rhombohedral Hf3Zr2C4N (R-3m), neutral vacancy on the Hf sublattice (site 1 of 2), 30-site supercell by rev-vdW-DF2 (remark: doubtful: the cell's symmetry or starting geometry may have kept it from a lower structure) → density of states within about 0.4 eV of the Fermi level 0.267 states/eV per atom
orthorhombic Ga7AlP6As2 (Cmm2), neutral vacancy on the P sublattice (site 3 of 3), 32-site supercell by r²SCAN (remark: doubtful) → net spin moment of the cell 0.333 μB, largest spin moment on one atom 0.044 μB
ScPt2Zn2Ga2 (R-3m) by r²SCAN → lattice constant a 4.355 Å, lattice constant c 20.79 Å, density 10.29 g/cm³, mean distance to the nearest neighbour 2.562 Å, shortest distance between two atoms 2.517 Å
orthorhombic La2AgSi3 (Fmmm), neutral vacancy on the Si sublattice (site 1 of 2), 24-site supercell by r²SCAN → density of states within about 0.4 eV of the Fermi level 0.508 states/eV per atom